Relaxed structures from a DFT study of Y on Hf's site in a stack of amorphous HfO2 between TiN(001) electrodes

They can include metastable forms and reference structures, such as a clean host or a free molecule. Learned potentials proposed many of the starting structures, and made any amorphous part.

A periodic cell (Hf52N65O106Ti65Y), relaxed in r2SCAN:
289
Lattice="10.79 0 0 0 10.79 0 -0.3902 -0.1193 27.2244" pbc="T T T"
Ti 2.424 0.704 0.039
N 4.502 1.15 0.047
Ti 1.641 4.915 0.049
Ti 5.721 5.708 0.021
N 7.796 6.14 0.048
N 1.172 6.928 0.026
Ti 3.263 7.332 0.041
N 0.346 0.302 0.056
Ti 6.559 1.667 0.061
N 8.649 1.979 0.06
Ti 10.716 2.301 0.083
Ti 8.184 4.056 0.055
Ti 9.873 6.545 0.08
Ti 7.342 8.127 0.057
Ti 0.776 9.027 0.097
Ti 4.89 9.872 0.072
Ti 9.096 10.763 0.106
N 2.425 0.726 2.125
Ti 4.499 1.141 2.126
N 6.568 1.568 2.129
Ti 8.647 1.978 2.146
N 10.727 2.383 2.12
Ti 2.026 2.791 2.091
N 4.081 3.221 2.082
Ti 6.145 3.626 2.081
N 8.224 4.052 2.123
Ti 10.315 4.468 2.084
N 1.597 4.867 2.106
Ti 3.649 5.296 2.086
N 5.733 5.707 2.087
Ti 7.808 6.128 2.137
N 9.887 6.535 2.137
Ti 1.178 6.934 2.136
N 3.254 7.361 2.107
Ti 5.336 7.784 2.123
N 7.395 8.203 2.114
Ti 9.467 8.602 2.077
N 0.764 9.024 2.148
Ti 2.842 9.44 2.052
N 4.906 9.859 2.131
Ti 6.969 10.298 2.066
N 9.063 10.697 2.142
Ti 0.349 0.32 2.156
N 4.496 1.145 4.234
Ti 6.575 1.549 4.243
N 8.649 1.97 4.241
Ti 10.724 2.386 4.214
N 2.009 2.802 4.219
Ti 4.079 3.227 4.215
N 6.153 3.634 4.207
Ti 8.23 4.045 4.223
N 10.311 4.46 4.218
Ti 1.604 4.872 4.204
N 3.665 5.29 4.215
Ti 5.73 5.706 4.214
N 7.82 6.123 4.229
Ti 9.898 6.54 4.247
N 1.179 6.951 4.223
Ti 3.249 7.378 4.222
N 5.332 7.784 4.209
Ti 7.413 8.212 4.232
N 9.481 8.613 4.236
Ti 0.765 9.036 4.235
N 2.841 9.446 4.231
Ti 4.913 9.855 4.231
N 6.989 10.274 4.226
N 0.351 0.314 4.261
Ti 2.427 0.716 4.256
Ti 9.063 10.683 4.26
N 6.577 1.55 6.342
Ti 8.652 1.975 6.338
Ti 1.992 2.798 6.344
N 4.078 3.216 6.335
Ti 6.158 3.62 6.321
N 8.238 4.037 6.328
Ti 10.329 4.46 6.332
N 5.747 5.706 6.301
Ti 7.829 6.11 6.335
N 9.903 6.53 6.349
Ti 1.162 6.954 6.306
N 3.258 7.371 6.306
Ti 5.356 7.791 6.293
N 7.423 8.196 6.332
N 0.767 9.035 6.346
N 4.919 9.866 6.342
Ti 0.351 0.328 6.365
N 2.418 0.746 6.365
Ti 4.488 1.169 6.362
N -0.069 2.388 6.374
N 1.596 4.878 6.364
Ti 3.675 5.271 6.356
Ti 9.503 8.605 6.375
Ti 2.836 9.466 6.405
Ti 6.993 10.262 6.37
N 9.069 10.684 6.379
Ti 3.265 7.35 8.275
Ti 2.388 0.78 8.432
Ti 6.594 1.524 8.399
N 1.989 2.822 8.447
Ti 4.082 3.284 8.415
N 6.161 3.62 8.375
Ti 8.234 3.973 8.382
N 10.321 4.456 8.429
Ti 5.742 5.73 8.356
Ti 9.989 6.501 8.422
N 1.196 6.969 8.408
N 5.341 7.791 8.384
Ti 7.418 8.22 8.383
Ti 0.748 8.999 8.4
Ti 4.968 9.819 8.398
N 0.353 0.327 8.539
N 4.49 1.171 8.494
N 8.63 1.956 8.49
Ti -0.078 2.44 8.525
Ti 1.554 4.881 8.507
N 3.668 5.341 8.525
N 7.836 6.1 8.469
N 9.523 8.597 8.532
N 2.859 9.416 8.536
N 7.002 10.228 8.533
Ti 9.066 10.693 8.458
O 8.227 4.051 10.428
O 5.762 5.773 10.405
O 6.725 1.231 10.525
O 10.427 2.275 10.503
O 4.057 3.43 10.53
O 7.67 8.131 10.465
O 0.778 9.192 10.52
O 2.401 0.545 10.63
O 1.693 5.199 10.584
Hf 7.721 5.977 10.621
O 9.86 6.484 10.585
O 4.859 9.97 10.58
Hf 3.796 5.365 10.747
Hf 2.873 9.278 10.668
O 9.078 10.595 10.669
Y 4.537 1.442 10.873
Hf 0.34 0.56 11.215
Hf 8.373 2.232 11.233
O 3.424 7.406 11.165
Hf 9.746 8.49 11.173
Hf 6.82 9.877 11.233
Hf 0.567 5.583 12.185
O 5.713 8.464 12.539
O 8.337 9.019 12.639
O 7.218 3.051 12.712
O 7.655 6.13 12.676
O 1.291 1.398 12.816
O 9.58 1.554 12.816
O 4.226 5.435 12.829
O 10.493 7.402 12.787
O 2.645 9.312 12.841
O -0.101 9.924 12.81
O 6.923 0.256 12.945
O 4.204 1.697 13.016
O 10.016 4.315 12.961
O 1.898 4.029 13.119
Hf 3.969 7.523 13.283
O 1.869 6.625 13.544
Hf 2.76 0.47 13.809
Hf 3.811 3.657 13.804
Hf 7.177 7.787 13.807
Hf 8.936 10.666 13.815
Hf 7.764 4.484 13.856
Hf 0.388 2.873 13.988
Hf 0.817 8.481 14.136
O 5.46 7.201 14.702
Hf 6.041 0.763 14.764
O 4.409 10.287 14.756
O 2.406 2.223 14.918
O 6.197 4.716 15.034
O 7.365 9.404 15.017
O 7.996 1.188 15.158
O 2.92 7.912 15.199
O 1.728 10.162 15.209
O 5.011 2.397 15.285
O 9.915 9.582 15.308
O 8.926 3.873 15.374
O 8.143 6.532 15.365
O -0.135 1.539 15.498
O 0.553 4.641 15.458
O 3.422 4.565 15.569
Hf 2.011 6.012 15.629
O 0.262 7.178 15.804
Hf 9.714 5.518 16.416
Hf 6.18 6.199 16.382
Hf 3.756 9.405 16.477
Hf 8.989 2.292 16.645
O 6.172 -0.037 16.74
Hf 3.508 2.613 16.67
Hf 0.369 10.626 16.663
Hf 7.976 9.627 16.942
O 3.305 0.659 17.118
O 4.782 7.751 17.137
O 9.295 0.422 17.418
O 7.306 2.411 17.662
O 10.156 3.621 17.714
O 7.666 5.263 17.696
O 2.086 6.392 17.703
O 1.963 9.296 17.73
O 5.01 5.202 17.824
O 7.247 7.871 17.854
O 2.326 3.624 18.02
O 10.111 9.11 17.992
O 1.011 1.099 18.121
O 4.888 2.536 18.126
O 10.046 6.411 18.283
O 4.48 9.865 18.517
Hf 0.78 7.758 18.55
Hf 5.926 0.832 18.677
Hf 6.382 3.855 18.703
O 7.535 10.408 18.872
Hf 3.277 5.241 18.964
Hf 2.66 0.098 19.07
Hf 0.659 2.881 19.125
Hf 5.386 8.091 19.069
Hf 8.308 6.513 19.413
Hf 9.497 10.384 19.6
O 9.729 1.596 19.807
O 3.794 7.05 19.954
O 6.826 2.123 20.082
O 6.38 6.626 20.106
O 0.691 10.035 20.106
O 4.434 0.999 20.224
O 4.689 4.233 20.247
O 7.627 4.545 20.235
O 8.639 8.478 20.199
O 1.947 1.635 20.424
O 2.07 4.373 20.432
O 1.143 7.092 20.411
O 10.339 3.822 20.563
O 5.939 9.317 20.644
O 3.043 9.644 20.779
Hf 8.527 2.809 20.879
O 9.362 6.251 21.204
Hf 3.433 2.846 21.486
Hf 0.447 5.36 21.514
Hf 5.741 5.373 21.691
Hf 1.491 -0.021 21.839
Hf 2.781 7.64 21.78
Hf 4.708 10.441 21.83
O 9.06 10.617 21.801
Hf 7.649 9.061 21.855
O 3.277 0.96 22.571
O 4.973 3.505 22.704
O 4.166 6.177 22.674
O 6.651 7.239 22.663
O 8.408 2.367 22.788
O 1.715 6.235 22.844
O 4.247 8.676 22.815
O 1.689 9.114 22.927
O 2.223 3.545 22.955
O 7.094 4.774 23.008
O 6.438 10.381 22.964
O 0.537 1.218 23.05
O 10.078 4.799 23.119
Hf 8.549 6.194 23.072
O 8.997 8.201 23.107
Hf 9.435 0.994 23.596
Hf 2.968 5.228 24.305
Hf 5.181 7.554 24.316
Hf 5.95 3.59 24.6
Hf 1.737 2.378 24.661
O 5.139 5.552 24.988
O 3.094 7.251 24.999
Hf 2.345 9.272 24.957
O 8.582 10.515 24.961
O 6.134 1.613 25.068
O 10.365 2.3 25.063
O 3.626 3.301 25.096
Hf 9.861 4.314 25.107
O 9.272 6.388 25.057
O 6.958 8.279 25.122
Hf 9.23 8.471 25.117
O 4.561 9.544 25.139
Hf 6.413 10.445 25.072
O 2.142 0.498 25.163
O 7.876 3.894 25.238
O 1.209 4.555 25.154
O 0.36 8.927 25.219
N 1.627 2.633 27.068
N 5.749 3.556 27.056
N 2.453 9.292 27.129
Ti 3.698 3.085 27.199
N 9.923 4.331 27.209
N 3.263 5.177 27.174
N 4.942 7.65 27.188
N 9.06 8.516 27.218
N 6.588 10.205 27.182

A periodic cell (Hf52N65O106Ti65Y), relaxed in r2SCAN:
289
Lattice="10.79 0 0 0 10.79 0 -0.3902 -0.1193 27.2244" pbc="T T T"
Ti 2.423 0.701 0.04
N 4.5 1.145 0.049
Ti 5.72 5.702 0.025
N 1.171 6.922 0.031
Ti 3.262 7.327 0.044
N 0.343 0.298 0.058
Ti 6.554 1.662 0.066
N 8.649 1.974 0.063
Ti 10.715 2.299 0.08
Ti 8.184 4.05 0.053
Ti 1.643 4.907 0.052
N 7.794 6.134 0.052
Ti 9.871 6.539 0.084
Ti 7.337 8.124 0.059
Ti 0.779 9.019 0.1
Ti 4.886 9.861 0.073
Ti 9.096 10.759 0.109
N 2.423 0.718 2.126
Ti 4.497 1.133 2.128
N 6.567 1.561 2.131
Ti 8.646 1.971 2.149
N 10.726 2.376 2.121
Ti 2.025 2.785 2.093
N 4.079 3.214 2.09
Ti 6.144 3.621 2.083
N 8.224 4.046 2.125
Ti 10.313 4.462 2.088
N 1.596 4.861 2.109
Ti 3.649 5.289 2.096
N 5.733 5.701 2.093
Ti 7.807 6.124 2.143
N 9.886 6.529 2.142
Ti 1.176 6.928 2.14
N 3.252 7.353 2.113
Ti 5.335 7.775 2.126
N 7.393 8.195 2.119
Ti 9.464 8.595 2.083
Ti 2.843 9.431 2.057
N 4.905 9.851 2.135
Ti 6.968 10.287 2.071
N 9.061 10.688 2.144
Ti 0.349 0.311 2.16
N 0.762 9.017 2.151
Ti 2.422 0.708 4.249
N 4.494 1.134 4.233
Ti 6.574 1.54 4.238
N 8.649 1.962 4.243
Ti 10.725 2.379 4.22
N 2.005 2.794 4.219
Ti 4.08 3.216 4.229
N 6.155 3.625 4.208
Ti 8.226 4.038 4.232
N 10.311 4.452 4.225
Ti 1.604 4.866 4.206
N 3.664 5.283 4.223
Ti 5.73 5.695 4.221
N 7.819 6.113 4.237
N 1.179 6.941 4.233
Ti 3.249 7.366 4.234
N 5.33 7.775 4.221
Ti 7.412 8.201 4.238
N 9.479 8.604 4.243
Ti 0.764 9.025 4.241
N 2.84 9.435 4.239
Ti 4.91 9.847 4.238
N 6.987 10.264 4.232
N 0.349 0.305 4.263
Ti 9.899 6.531 4.253
Ti 9.062 10.672 4.26
Ti 4.49 1.123 6.349
N 6.578 1.537 6.341
Ti 8.656 1.962 6.339
Ti 1.974 2.789 6.339
N 4.077 3.207 6.311
Ti 6.174 3.608 6.317
N 8.241 4.028 6.334
Ti 10.324 4.451 6.342
N 5.745 5.696 6.314
Ti 7.824 6.104 6.345
Ti 1.165 6.938 6.321
N 3.256 7.365 6.327
Ti 5.349 7.784 6.315
N 7.42 8.186 6.343
N 4.919 9.845 6.347
Ti 0.351 0.317 6.367
N 2.415 0.729 6.364
N -0.073 2.378 6.378
N 1.595 4.869 6.376
Ti 3.67 5.292 6.357
N 9.901 6.522 6.36
Ti 9.501 8.596 6.384
N 0.765 9.022 6.357
Ti 2.835 9.445 6.415
Ti 6.993 10.252 6.376
N 9.068 10.672 6.384
Ti 4.081 3.24 8.26
Ti 3.268 7.319 8.32
Ti 2.382 0.776 8.437
Ti 6.59 1.516 8.409
N 6.142 3.598 8.399
Ti 8.218 3.959 8.39
N 10.326 4.448 8.436
Ti 5.724 5.701 8.377
Ti 9.993 6.49 8.435
N 1.198 6.953 8.426
N 5.34 7.774 8.403
Ti 7.415 8.206 8.399
Ti 0.746 8.992 8.412
Ti 4.961 9.831 8.412
N 0.35 0.319 8.534
N 4.483 1.179 8.496
N 8.626 1.948 8.482
Ti -0.076 2.433 8.533
N 2.005 2.81 8.475
Ti 1.573 4.867 8.548
N 7.828 6.087 8.48
N 9.52 8.588 8.538
N 2.859 9.405 8.541
N 6.997 10.22 8.546
Ti 9.062 10.685 8.469
N 3.678 5.275 8.587
O 8.226 4.039 10.431
O 5.758 5.714 10.426
O 6.692 1.263 10.514
O 10.415 2.273 10.499
O 7.665 8.124 10.472
O 0.777 9.199 10.526
O 2.398 0.565 10.599
O 1.71 5.188 10.604
Hf 7.723 5.965 10.635
O 9.858 6.481 10.588
O 4.845 10.013 10.593
Hf 2.877 9.293 10.681
O 9.069 10.603 10.663
Y 4.508 1.51 10.877
Hf 3.805 5.392 10.868
O 3.437 7.414 11.121
Hf 0.341 0.568 11.223
Hf 9.738 8.498 11.182
Hf 6.81 9.884 11.234
Hf 8.354 2.224 11.262
O 4.033 3.507 11.501
Hf 0.537 5.591 12.192
O 5.734 8.5 12.549
O 8.341 9.035 12.637
O 7.214 3.058 12.723
O 7.64 6.135 12.677
O 1.334 1.411 12.788
O 9.613 1.569 12.817
O 10.435 7.403 12.804
O 2.629 9.308 12.828
O -0.098 9.933 12.816
O 7.001 0.296 12.897
O 4.195 5.602 12.946
O 9.986 4.323 12.96
O 4.339 1.411 13.067
O 1.833 4.075 13.133
Hf 3.994 7.596 13.343
O 1.814 6.655 13.543
Hf 3.786 3.599 13.614
Hf 2.754 0.416 13.82
Hf 7.212 7.799 13.821
Hf 8.943 10.685 13.827
Hf 7.762 4.494 13.867
Hf 0.377 2.872 13.975
Hf 0.779 8.459 14.161
Hf 5.999 0.754 14.674
O 5.501 7.284 14.749
O 2.438 2.223 14.846
O 4.406 10.215 14.778
O 7.363 9.454 14.989
O 7.967 1.216 15.137
O 6.234 4.76 15.067
O 5.038 2.42 15.214
O 2.926 7.891 15.213
O 1.72 10.121 15.228
O 9.903 9.57 15.315
O 8.928 3.883 15.375
O 8.171 6.566 15.371
O -0.135 1.521 15.479
O 0.543 4.629 15.457
O 3.436 4.55 15.488
Hf 2.035 5.965 15.577
O 0.268 7.174 15.835
Hf 9.725 5.522 16.419
Hf 6.189 6.23 16.4
Hf 3.741 9.401 16.5
Hf 8.974 2.287 16.621
Hf 3.547 2.66 16.591
O 6.165 -0.011 16.726
Hf 0.361 10.617 16.669
Hf 7.938 9.657 16.931
O 3.287 0.69 17.099
O 4.755 7.752 17.172
O 9.282 0.419 17.407
O 7.321 2.427 17.67
O 10.153 3.618 17.7
O 7.664 5.282 17.708
O 2.095 6.372 17.671
O 5.006 5.203 17.813
O 7.231 7.889 17.848
O 1.96 9.308 17.752
O 2.338 3.615 17.995
O 10.125 9.114 18
O 0.986 1.096 18.126
O 4.897 2.551 18.087
O 10.039 6.401 18.293
Hf 0.787 7.731 18.508
O 4.478 9.893 18.519
Hf 5.918 0.85 18.658
Hf 6.38 3.866 18.695
Hf 3.273 5.237 18.938
O 7.522 10.424 18.872
Hf 2.656 0.131 19.056
Hf 0.654 2.892 19.103
Hf 5.374 8.109 19.08
Hf 8.299 6.529 19.411
Hf 9.495 10.389 19.588
O 9.716 1.603 19.803
O 3.785 7.056 19.951
O 6.815 2.14 20.079
O 6.371 6.642 20.106
O 0.676 10.071 20.128
O 4.427 1.029 20.226
O 4.685 4.237 20.242
O 7.609 4.562 20.248
O 8.626 8.494 20.198
O 1.943 1.653 20.422
O 2.063 4.379 20.415
O 1.139 7.1 20.387
O 10.329 3.838 20.544
O 5.933 9.334 20.654
O 3.04 9.663 20.777
Hf 8.52 2.817 20.869
O 9.356 6.264 21.203
Hf 3.433 2.853 21.465
Hf 0.441 5.371 21.493
Hf 5.745 5.374 21.681
Hf 1.488 -0.008 21.836
Hf 2.778 7.65 21.762
Hf 4.699 10.459 21.828
O 9.049 10.627 21.812
Hf 7.643 9.073 21.855
O 3.274 0.978 22.577
O 4.971 3.515 22.702
O 4.17 6.187 22.669
O 6.649 7.248 22.662
O 8.408 2.381 22.785
O 1.716 6.24 22.825
O 4.234 8.687 22.817
O 2.225 3.553 22.949
O 1.68 9.121 22.924
O 7.089 4.786 23.019
O 6.428 10.389 22.972
O 0.531 1.231 23.052
O 10.08 4.809 23.115
Hf 8.548 6.201 23.068
O 8.992 8.208 23.111
Hf 9.425 0.996 23.587
Hf 2.968 5.224 24.282
Hf 5.178 7.553 24.304
Hf 1.737 2.374 24.642
Hf 5.95 3.594 24.59
Hf 2.343 9.268 24.943
O 5.133 5.549 24.989
O 3.089 7.246 24.998
O 8.578 10.517 24.964
O 6.132 1.615 25.074
O 10.368 2.302 25.067
O 3.623 3.299 25.096
Hf 9.864 4.315 25.099
O 9.271 6.389 25.059
O 6.954 8.277 25.126
Hf 9.227 8.472 25.116
O 4.559 9.538 25.145
Hf 6.409 10.446 25.072
O 2.138 0.495 25.164
O 7.878 3.891 25.241
O 1.213 4.552 25.153
O 0.36 8.92 25.225
N 1.626 2.63 27.078
N 5.748 3.552 27.064
N 2.451 9.286 27.128
Ti 3.696 3.081 27.195
N 9.922 4.328 27.207
N 3.263 5.171 27.189
N 4.938 7.645 27.197
N 9.059 8.51 27.22
N 6.585 10.2 27.185
